* hexagonal La2O3, Si_La–Y_La, charge 0, spin 1/2, about Cs symmetry, nucleus: La with 7 O at 2.39 to 2.88 Å, 3.69 Å from the atom with the most spin, mean of 2 alike: HSE06 hybrid DFT (remark: this charge is never the stable one; the isotropic part lacks core polarization) isotropic HFCC for lanthanum-139 27.4 MHz, axial component T of the ¹³⁹La A-tensor (A∥ = a_iso + 2T) 9.63 MHz
* zircon-type ZrSiO4, La_Zr–H_i, charge -1, spin 1/2, about C1 symmetry, nucleus: La with 8 O at 2.31 to 2.57 Å, part of the defect, 3.74 Å from the atom with the most spin: DD-PBE0 on HSE06 geometries (remark: hardly checked against measurements for such a metal; this charge is never the stable one; the isotropic part lacks core polarization) isotropic HFCC for lanthanum-139 -0.61 MHz, axial component T of the ¹³⁹La A-tensor (A∥ = a_iso + 2T) 0.31 MHz